DFT results

With PBE0-D3(BJ)//ωB97X-D3(BJ), we obtain for dissociative electron attachment to gas-phase NiHF yielding NiF⁻ + H (remark: not checked against measurements; a ground state's spin is unsure) a 0 K thermochemical limit for the reaction of 1.29 eV.
Calculations on N on the O site (N_O) in m-HfO2 (charge 0, spin 1/2, on the O site with 3 Hf at a mean 2.08 Å, about C1 symmetry, nucleus: O with 4 Hf at 2.14 to 2.26 Å, 2.95 Å from the atom with the most spin) with r2SCAN on HSE06 geometries (remark: this charge is never the stable one; in a test radical the isotropic part was over 25% off the all-electron value) yield an a_iso(¹⁷O) of -5.98 MHz and a ¹⁷O dipolar hyperfine coupling T (A∥ = a_iso + 2T) of -2.87 MHz.
Calculations on a free-standing (0001) nanofilm (thickness 1.75 nm) of MoP (P-6m2) (11 atomic layers, both faces P-terminated) with RPBE on rescaled r2SCAN geometries (remark: not checked against measurements) yield a per-atom excess energy E_exc vs. bulk (0 K, extra atoms vs. black P) of 0.111 eV atom⁻¹ and an excess energy per unit nominal surface area at 0 K with black P as the reference for surplus atoms of 1.07 J m⁻².
With optB88-vdW//rev-vdW-DF2, we obtain for Ti(CH3CH(CH3)O)4 adsorbed on Al-terminated γ-TiAl(110) (remark: the same calculation in rev-vdW-DF2 missed its lab check on binding energies) a ΔG_ads (harmonic approximation, 200 °C, 10 Pa) of -1.65 eV, a ΔG_ads (harmonic approximation, 300 °C, 10 Pa) of -1.26 eV and a ΔG_ads (harmonic approximation, 400 °C, 10 Pa) of -0.87 eV.
With B2GP-PLYP-D3(BJ)//ωB97X-D3(BJ), we obtain for the gas-phase dissociation RuCpMe(CO)2 → RuMe(CO)2 + Cp (remark: not checked against measurements) a bond strength (BDE, 0 K) of 4.62 eV.
Calculations on the Langmuir–Hinshelwood step ZnF(a) + H(a) → Zn(a) + HF(a) on the (111) face of Ir with optB88-vdW//rev-vdW-DF2 (remark: this method puts whole depositions too far uphill) yield a ΔE_rxn (species adsorbed separately) of 0.85 eV.
Calculations on an isolated Ru adatom at the B-type step of Ru(0001), triangular microfacet, with every third step-edge site occupied by Ti with transition-state theory on PBEsol (remark: the same calculation in r2SCAN+rVV10 missed its lab check on barriers; the adatom is metastable, as it's lower once it enters or rearranges the surface; functionals disagree on its spin; the added element's arrangement is assumed) yield a Γ_hop per path on the terrace at 25 °C of 0.17 s⁻¹, a Γ_hop per path on the terrace at 100 °C of 83 s⁻¹, a Γ_hop per path on the terrace at 250 °C of 93000 s⁻¹ and a Γ_hop per path on the terrace at 400 °C of 4.6e+06 s⁻¹.
With ωB97X-D3(BJ), we obtain for gaseous Mn(CO)3 (name: tricarbonylmanganese) a distance from the Mn centre to the nearest ligand C atom of 1.887 Å, a max. central atom-ligand distance d(Mn-C) of 1.963 Å, a C-Mn-C bond angle (min.) of 100 deg and a largest ∠C–Mn–C of 160 deg.
Calculations on a Si atom (bonded to 4 F) of intact adsorbed SiF4 on pristine AlN(10-10) (coverage 1.08 per nm²) with r2SCAN ΔSCF on r2SCAN+rVV10 geometries (remark: not checked against measurements; at best metastable, as a reacted form is lower) yield an initial-state contribution to the Si 2p3/2 core-level shift relative to Si bonded to 4 F in gas-phase SiF4 of 1.69 eV.
Calculations on Si on the Y site (Si_Y) in cubic Y2O3 (on the 24d site with 6 O neighbours at a mean 2.28 Å) with DD-RSH-CAM (remark: this charge state isn't settled) yield a distance between Si and its nearest neighbor O in the -3 charge state of 1.78 Å and a Si off-site displacement, q = -3 of 0.98 Å.
With r2SCAN+rVV10, we obtain for Ag adatom on free-standing h-BN monolayer containing a four-atom nanopore (one N and its three nearest neighbours) with one H attached to each of its 6 rim atoms (at the transition state for passing through) a magnitude of z relative to the sheet midplane of 0.00 Å, a q_Bader(Ag) of 0.05 e, a Hirshfeld moment on Ag of 0.51 Bohr magnetons, a spin moment of the whole cell (N↑ − N↓) of 1 Bohr magnetons, a shortest Ag–H interatomic distance of 2.16 Å and a shortest Ag–N interatomic distance of 2.50 Å.
With ωB97M-V//ωB97X-D3(BJ), we obtain for the gas-phase ion-pair formation e⁻ + c-C5HF7 → C5F7⁺ (SMILES FC1=[C]C(F)(F)C(F)(F)C1(F)F) (rearranged) + H⁻ + e⁻ (parent molecule: 1,3,3,4,4,5,5-heptafluorocyclopentene) (remark: not checked against measurements) a 0 K thermochemical limit for the reaction of 12.25 eV.
Calculations on the aqueous oxidation of the Ge-Ge bond of Ge(GeH3)2F-GeH3 (a cluster model of germanium) by H2O2 (3 further explicit waters, etchant at 1 mol/L, multistep oxidation) with ωB97M-V/SMD//B3LYP-D4 (remark: this method missed its lab check; ωB97M-V's barriers for Ge and SiGe are far above those from measured etch rates) yield a ΔG‡ at 25 °C (maximum rise in G from the reactants or any prior minimum) of 133.7 kJ mol⁻¹, a common logarithm of the transition-state theory (TST) rate per bond per second in 1 molar etchant at 25 °C of -10.6 and a log_10 of the second-order transition-state theory rate constant per bond in M⁻¹ s⁻¹ (25 °C, dilute limit) of -10.6.
Calculations on an added fluorine atom in amorphous Ti37Al27C36 (in one cell, at the highest saddle of the easiest endless path, with nearby atoms Al 1.80, Al 1.81, Al 2.67 Å away) with r²SCAN (remark: a learned potential made the glass) yield a q_Bader(F) of -1.04 e, an approximate V̄_F per atom of 11.3 Å3 and a largest displacement magnitude among host atoms (on Al) of 0.44 Å.
Calculations on a F–Sb defect pair (F_i–Sb_Si) in diamond cubic Si (Fd-3m) (charge 0, C3v symmetry) with RPBE at r2SCAN's lattice yield a d(F–Si) at the defect (64-atom host supercell, 1 k-point) of 1.794 Å.
Calculations on [Ta(C4H4O6)(OH)3(H2O)](aq) (distorted octahedral, singlet, ligand bound by 1 alcohol O and 1 carboxyl O, protonated at alcohol O and carboxyl O; ligand, in any protonation state: L-tartrate) with ωB97M-V/SMD//B3LYP-D4 with no outer waters yield a Wiberg bond order from Ta to the ligand's alcohol O of 0.82, a Wiberg bond order of the Ta–O(carboxyl) bond of 0.47, a minimum Ta–OH Wiberg bond order of 0.93, a maximum tantalum–hydroxide bond order (Wiberg) of 0.97 and a WBI for the Ta–O_water bond of 0.30.
Calculations on the band of the Si-H stretch of SiH3 bonded to Si (the lower in wavenumber of 2 such; one mode per cell) at the reacting site after the step SiH4(g) → SiH3* + H* (at an atom of a step's edge and the lower terrace's nearest (bare Si and bare C); with very narrow terraces) on otherwise H-covered 4H-SiC(000-1) with bilayer steps (2.6 nm² cell) with rev-vdW-DF2 (remark: not checked against measurements; the product may have lower forms) yield an infrared intensity per cell for polarization perpendicular to the surface of 49 km/mol.
Calculations on polar orthorhombic (Pca21) ZrO2 with Al on 12.5% of the cation sites and compensating vacancies on 3.12% of the O sites, with the dopants filling adjacent cation planes in turn, normal to the polar phase's b axis (stress-free, Zr28Al4O62 cell, single domain, axis 1 the long one and 3 along the polarization as counted from fluorite) with r2SCAN+rVV10 (remark: not checked against measurements; the polar phase is strongly distorted) yield a piezoelectric charge coefficient (d33) of -2.5 pm/V, a piezoelectric charge coefficient (d31) of 5.7 pm/V, a piezoelectric charge coefficient (d32) of -3.0 pm/V, a piezoelectric charge coefficient (d15) of -0.6 pm/V, a piezoelectric charge coefficient (d24) of 23.0 pm/V and a d33,f (clamped film, along c) of -2.00 pm/V.
Calculations on CH2* + O* → CH* + OH* on Mo(321) with RPBE//rev-vdW-DF2 (remark: not checked against measurements) yield a ΔE_rxn (species adsorbed separately) of 0.08 eV.
With LAK on r2SCAN geometries, we obtain for an O atom (bonded to 2 In and 2 Zn; 2.78 Å from the defect) at an O vacancy holding two H (charge +2; as one H on metal and a hydroxyl; the missing O was bonded to 2 In and 2 Zn; nearest metals In at 2.0 Å, Zn at 2.1 Å, In at 2.7 Å, Zn at 3.3 Å and Zn at 3.4 Å) in amorphous In-Zn oxide (In:Zn = 2:1) (remark: such values missed their lab check; a learned potential made the glass) a ¹⁷O quadrupole coupling C_Q (eQV_zz/h) of -1.87 MHz.
Calculations on ZnO (P63mc) with Nb on 6.25% of the Zn sites (2.6×10²¹ cm⁻³) (periodic array of neutral dopants, at the undoped r2SCAN lattice, no spin-orbit coupling) with r²SCAN (remark: not checked against measurements) yield a doped-to-undoped band velocity ratio at the Fermi surface, corrected for supercell band folding of 0.96, a spectral weight retained by the unfolded band at EF of 91 %, a Nb-derived fraction of the band at the Fermi level EF of 4.7 % and a host band weight on the substitution site before doping (at the Fermi surface) of 2.6 %.
With HSE06 ΔSCF on r2SCAN+rVV10 geometries, we obtain for a Ta atom (in C6H21HfN3O4Ta; bonded to 4 O, and to 2 O of the surface) of the adsorbed product of the step Ta-O-H* + Hf(NMe2)4 → Ta-O-Hf(NMe2)3* + HNMe2 (earlier: TaCl5 binds at O-H and loses Cl as HCl, then H2O replaces the grafted group's Cl with OH, releasing HCl (four times)) on SiO2(101) (α-cristobalite, single SiOH: 4.9 nm⁻²) (coverage 0.61 per nm²) (remark: not checked against measurements; the product may have lower forms; less sure, as electrons probably drifted into a level that the hole pulls down; less sure for a transition metal in a compound) a Ta 4f7/2 BE shift from Ta with 5 bonded Cl neighbors in TaCl5 vapor of -1.91 eV.
With transition-state theory on HSE06-D3(BJ)//r2SCAN+rVV10, we obtain for the reaction Ru(EtCp)(NC4H4) → C11H12NRu* + H* (by C-H scission; Ru(EtCp)(NC4H4) = (ethylcyclopentadienyl)(pyrrolyl)ruthenium) on Cu2O(100) with 5.6 bridging OH per nm² (a model of copper's native oxide) (1.43 nm² cell, gas at 10 Pa) (remark: r2SCAN+rVV10 missed its lab check on sticking probabilities; a by-product's leaving isn't counted; the product can fall back, so it assumes a further step that takes 1 s; with estimated vibrations) a log10 of the net rate per site in s⁻¹ at 150 °C, for this reaction in the absence of competing ones of -9.8, a log10 of the net rate per site in s⁻¹ at 250 °C, for this reaction in the absence of competing ones of -10.4, a log10 of the net rate per site in s⁻¹ at 350 °C, for this reaction in the absence of competing ones of -11.0 and a log10 of the net rate per site in s⁻¹ at 450 °C, for this reaction in the absence of competing ones of -11.5.
With r2SCAN-D4//ωB97X-D3(BJ), we obtain for the gas-phase dissociative ionization e⁻ + SnCl3(SMe) → SnCl3⁺ + SMe + 2 e⁻ (remark: not checked against measurements) a 0 K thermochemical limit for the reaction of 11.35 eV.
Calculations on interstitial W diffusion in MoSi2 (I4/mmm) with PBEsol on r2SCAN geometries (remark: not checked against measurements; may not be converged with the cell's size) yield an E_sol of W at the highest saddle point (μ_W = E_bulk) of 9.24 eV.
Calculations on near-interfacial V_In defect with one H atom added, a-HfO2 on a-In2O3 (3.0 Å into the amorphous In2O3 from interface 1) with r²SCAN (remark: one site in one model; a metastable level in HSE06; the glass itself may hold the carrier; includes a wider rearrangement of the stack; its depth differs with its charge; the same calculation in HSE06 missed its lab check) yield a trap energy ET − EV for the +2/+1 transition, with respect to the a-In2O3 valence band of 0.74 eV.
With RPBE ΔSCF on r2SCAN+rVV10 geometries, we obtain for a C atom (bonded to 2 O and C) of intact adsorbed acetic acid on Rh(111) (clean surface) (coverage 1.01 per nm²) a C 1s core-electron binding energy (CEBE) from EF on a scale anchored to one measured line of 287.45 eV.
With CCSD(T)//ωB97X-D3(BJ), we obtain for the gas-phase dissociation SnH(OMe) → SnH + OCH3 (remark: not checked against measurements) a bond strength (BDE, 0 K) of 3.34 eV.
With r2SCAN-D4//ωB97X-D3(BJ), we obtain for the gas-phase oxidative addition Rh(C2H4)Cp + SiH2Cl2 → RhH(SiHCl2)(C2H4)Cp (remark: the same calculation in ωB97M-V missed its lab check on transition metals' reaction enthalpies) a ΔH of reaction at 298 K of -216.7 kJ mol⁻¹.
With DFT-LDA, we obtain for polar orthorhombic (Pca21) HfO2 with Gd on 3.12% of the cation sites and Nb on 3.12% of the cation sites (stress-free, one quasi-random Hf30GdNbO64 cell, single domain, axis 1 the long one and 3 along the polarization as counted from fluorite) (remark: not checked against measurements) an elastic stiffness constant C11 of 420 GPa, an elastic stiffness constant C22 of 412 GPa, an elastic stiffness constant C33 of 393 GPa, an elastic stiffness constant C23 of 139 GPa, an elastic stiffness constant C13 of 133 GPa and an elastic stiffness constant C12 of 170 GPa.
Calculations on the reaction [C5H14NSi]* + Ta(NMe2)5 → NMe2* + [C5H14NSi]Ta(NMe2)4* (Ta(NMe2)5 = pentakis(dimethylamido)tantalum) at a full inhibitor layer of (dimethylamino)trimethylsilane (bound by SiMe3(NMe2) → SiC5H14N* + ½ H2; 2.0 per nm²) on bare W(110) slab (1.48 nm² cell) with rev-vdW-DF2//r2SCAN+rVV10 (remark: not checked against measurements; from a constrained structure, not a true saddle) yield an energy of the transition state with respect to the separated reactants of 4.07 eV and a surface reaction barrier starting from the adsorbed state of 4.61 eV.
Calculations on a free pair of neutral iridium and thallium atoms (lowest electronic state found, spin-unrestricted) with scalar-relativistic MP2 (remark: less sure, as one determinant describes the pair poorly; unlike r2SCAN's) yield a Nα − Nβ at R = 1.8 Å of 0.00 and a Nα − Nβ at R = 2.2 Å of 0.00.